r2SCAN+rVV10 predicts that a neutral vacant Se site in Pd2AuSe6 in R-3, no. 148 (Se-rich limit) has a formation energy of 0.76 eV.